First-principles data

| Compound | Symmetry | Theory | Atomic volume [Å3/atom] |
|---|---|---|---|
| MgRh4Ga3 | R-3m | DFT-r2SCAN | 13.7 |
| NaTlSr2I6 | R3 | r2SCAN+rVV10 | 44.1 |
| Mg6Si2N | Fm-3m | DFT-r2SCAN | 16.8 |
| Eu2VF8 | P-1 | r2SCAN+U | 14.4 |
| Sc4Pd5Al | P4/mmm | DFT-r2SCAN | 17.1 |
| Ag2CuBrCl2 | Cmc2_1 | r2SCAN+rVV10 | 22.6 |
| Ca6P2NCl3 | C2/m | DFT-r2SCAN | 23.4 |
| TlAuSe | Pmma | r2SCAN+rVV10 | 27.2 |